First-principles data

compound & space group & method & result \\
\hline
HfPtZn$_2$ & Cmcm & DFT-r2SCAN & bulk elastic modulus 144 GPa \\
YNiSn & Pnma & DFT-r2SCAN & rigidity modulus 48 GPa; Young's modulus 124 GPa \\